{"compound": "gaseous Mn(allyl)⁻", "system": "sextet, anion of: (allyl)manganese", "method": "ωB97X-D3(BJ)", "zero-point energy [eV]": 1.850}
{"compound": "gaseous RuH2(PF3)4⁺", "system": "doublet, cation of: dihydridotetrakis(trifluorophosphine)ruthenium", "method": "ωB97X-D3(BJ)", "zero-point energy [eV]": 1.656}
{"compound": "gaseous TaO2(OH)⁻", "system": "doublet, anion of: hydroxodioxotantalum", "method": "ωB97X-D3(BJ)", "zero-point energy [eV]": 0.490, "lowest harmonic wavenumber [cm-1]": 141, "highest harmonic wavenumber [cm-1]": 3934}
{"compound": "gaseous SiI4⁻", "system": "doublet, anion of: silicon tetraiodide", "method": "ωB97X-D3(BJ)", "zero-point energy [eV]": 0.087, "lowest harmonic wavenumber [cm-1]": 33, "highest harmonic wavenumber [cm-1]": 364}
{"compound": "gaseous MoCl5⁺", "system": "singlet, cation of: molybdenum pentachloride", "method": "ωB97X-D3(BJ)", "zero-point energy [eV]": 0.204, "lowest harmonic wavenumber [cm-1]": 32, "highest harmonic wavenumber [cm-1]": 488}
{"compound": "gaseous Si(SiMe3)Cl3", "system": "name: trichloro(trimethylsilyl)silane", "method": "ωB97X-D3(BJ)", "zero-point energy [eV]": 3.217}
{"compound": "gaseous NbF5(PH3)⁺", "system": "doublet, in loosely held pieces, cation of: pentafluoro(phosphine)niobium", "method": "ωB97X-D3(BJ)", "remark": "DFT may falsely share the charge between the ion's pieces", "zero-point energy [eV]": 1.041}
{"compound": "gaseous NHEt⁺", "system": "singlet, rearranged, cation of: ethylaminyl radical", "method": "ωB97X-D3(BJ)", "zero-point energy [eV]": 2.256}